{"compound": "alpha-aluminum(III) oxide", "system": "silicon–zinc complex (SiAl–ZnAl), spin-1/2 center with charge -1 and roughly C1 symmetry", "method": "PBEsol on HSE06 geometries", "remark": "this charge is never the stable one", "total spin population on the Al atoms [electrons]": 0.06, "total spin population on the O atoms [electrons]": 0.48, "total spin population on the Si atoms [electrons]": 0.45, "total spin population on the Zn atoms [electrons]": 0.01}
{"compound": "4H-carborundum", "system": "gold-for-silicon substitution (AuSi), 4H polytype, charge -2, spin 1/2, on the hexagonal site of Si, about Cs symmetry, nucleus: Si with 4 C at 1.82 to 1.90 Å, 3.1 Å from the atom with the most spin, mean of 4 alike", "method": "PBEsol on HSE06 geometries", "remark": "the isotropic part lacks core polarization", "Si-29 contact hyperfine constant [MHz]": 8.48, "anisotropic ²⁹Si hyperfine constant b (A∥ = a + 2b) [MHz]": -0.25}
{"compound": "the aqueous cleavage of the Si-O bond of Si(OH)3-OAs(OH)2 (a cluster model of arsenic-doped oxide) by HO2⁻ (keeping its O-O bond)", "system": "3 further explicit waters, etchant at 1 mol/L, associative path", "method": "LC-ωPBE-D3(BJ)/SMD//B3LYP-D4", "remark": "this method missed its lab check; the change with temperature is unreliable", "log10 of the reaction rate per bond in 1/s from the Eyring equation at 80 °C with 1 M etchant": 6.6}
{"compound": "bixbyite In2O3", "space_group": "Ia-3", "system": "Mg on In's site next to W on In's site, in its lowest form at each charge", "method": "DD-r²SCAN", "remark": "not checked against measurements", "relaxation volume in charge state +2 with the Fermi level at the valence band maximum [Å^3]": -5.7, "relaxation volume at charge +2, Fermi level at the bottom of the conduction band [Å^3]": 5.7, "lower bound over defect orientations of the formation energy change per unit tensile biaxial strain in the (001) plane, charge +2, Fermi level at VBM [meV/%]": 54, "largest (most positive) strain derivative of the formation energy among defect orientations, (001) biaxial tension, charge state +2, Fermi level at the valence band maximum [meV/%]": 80, "dE_f/dε for uniaxial stress ∥ [110] (ε > 0 in tension, q = +2, EF = E_VBM, min. over orientations) [meV/%]": 10, "upper limit over orientations of the formation energy vs. tensile strain slope, uniaxial stress along [110], charge +2, Fermi energy at the valence band edge [meV/%]": 32}
{"compound": "ordered Hf₀.₅Zr₀.₅O₂", "space_group": "Pc, monoclinic", "system": "aluminum–fluorine complex (AlZr–FO), polar orthorhombic phase, Hf and Zr in alternate (001) planes, charge -1, spin 1/2, on the O site with 1 Hf and 2 Zr at a mean 2.11 Å, about C1 symmetry, nucleus: Zr with 7 O at 2.06 to 2.29 Å, 3.49 Å from the atom with the most spin", "method": "PBEsol on HSE06 geometries", "remark": "hardly checked against measurements for such a metal; much of the isotropic part may be the PAW potential's error; the isotropic part is numerically unsure by about 3 MHz; the orbital term is left out, and may be large; the isotropic part lacks core polarization", "isotropic hyperfine parameter a for zirconium-91 [MHz]": 11.8}
{"compound": "α-germanium", "system": "fluorine–fluorine complex (Fᵢ–Fᵢ), at the measured lattice, charge 0, C2h symmetry", "method": "DFT-PBEsol", "remark": "the cell may be too small", "minimum F-Ge bond distance at the defect in the 64-site cell with one k-point [Å]": 1.979, "F–Ge bond length (2nd shortest at the defect, 64-site supercell, single k-point) [Å]": 1.979}
{"compound": "gaseous MoCp2H", "system": "name: bis(cyclopentadienyl)hydridomolybdenum", "method": "binary-encounter-Bethe (BEB) theory on G0W0 levels//ωB97X-D3(BJ)", "remark": "not checked against measurements", "total electron-impact ionization cross section Q_ion(50 eV) [Å²]": 31.3, "total electron-impact ionization cross section Q_ion(70 eV) [Å²]": 32.4, "total electron-impact ionization cross section Q_ion(100 eV) [Å²]": 31.0, "total electron-impact ionization cross section Q_ion(200 eV) [Å²]": 24.1, "total electron-impact ionization cross section Q_ion(500 eV) [Å²]": 14.0, "total electron-impact ionization cross section Q_ion(1000 eV) [Å²]": 8.43}
{"compound": "hydrogenated silicon-rich silicon nitride (SRN, a-SiN:H, H atomic fraction 13%) represented by Si₅₂N₅₆H₁₆", "system": "reaction Si-H + HBr → Si-Br + H2 of one molecule with one Si-H bond, for a single site chosen for its low-energy transition state, bond length 1.48 Å, the Si under attack bound to 1 H and 3 N and the departing H to 1 Si", "method": "PBE0-D3(BJ) on r²SCAN+rVV10 geometries", "remark": "not checked against measurements; the glass is a bond-switching model", "E(pre-reaction complex) − E(empty glass) − E(free molecule) [eV]": -0.51}
{"compound": "the reaction Rh(cod)(Cp)* → Rh(cyclo[CCHCHCHCH])(cod)* + H* on Rh(211) precovered with 1.1 (Cp) per nm²", "system": "1.78 nm² cell, cod: 1,5-cyclooctadiene", "method": "harmonic transition-state theory on RPBE//rev-vdW-DF2", "remark": "an adsorbate's ring lies on the surface, and has nearly left its metal; may be too fast, as any rise to the separated fragments isn't counted; the reactant is unbound in this method, so this means little", "log10 of the rate constant of the forward reaction in s⁻¹ at 200 °C": 10.0, "log10 of the rate constant of the forward reaction in s⁻¹ at 300 °C": 10.6, "log10 of the rate constant of the forward reaction in s⁻¹ at 400 °C": 11.1}
{"compound": "wurtzite aluminium nitride", "space_group": "P6₃mc, hexagonal", "system": "boron–carbon complex (BAl–CN), charge +2, Cs symmetry, local vibrational mode: the 2nd highest of 2", "method": "DFT-r2SCAN", "KE(defect B)/KE(mode)": 0.55, "proportion of the vibrational mode's kinetic energy carried by an N neighbour 1.51 Å away from the B of the defect (greater share of 2 such neighbours)": 0.18, "fraction of the mode's kinetic energy on an N atom 1.51 Å from the defect's B (smaller fraction of 2 such atoms)": 0.16, "tilt of the defect B atom's oscillation direction away from the c-axis [°]": 90}
{"compound": "the gas-phase protolysis Al(CH3CH(CH3)O)(CH3)2 + CH3C(O)OH → Al(CH3CH(CH3)O)(CH3C(O)O)(CH3) + CH4", "method": "ωB97X-D3(BJ)", "length of the reacting Al–C bond in the first reactant [Å]": 1.95, "Mayer bond order (MBO) of the reactive Al–C bond in the first reactant": 1.08, "Hirshfeld charge q_Al in reactant 1 [e]": 0.61, "length of the reacting H–O bond in the second reactant [Å]": 0.97, "H–O Mayer bond order in the second reactant (reacting bond)": 0.95}
{"compound": "zincblende gallium monoarsenide", "system": "arsenic–tin complex (AsGa–SnGa), charge 0, spin 1/2, about Cs symmetry, nucleus: As with 3 Ga at 2.43 to 2.45 Å and 1 As at 2.51 Å, 2.51 Å from the atom with the most spin, mean of 2 alike", "method": "DFT-HSE06", "⁷⁵As nuclear quadrupole coupling constant [MHz]": 48.0, "η": 0.15, "integrated spin magnetization in the atom's Voronoi volume [electrons]": 0.104, "l = 0 projected spin population in the atom's PAW sphere [electrons]": 0.005, "p-orbital spin population in the atom's PAW sphere [electrons]": 0.047, "integrated d spin density inside the atomic PAW sphere [electrons]": 0.001}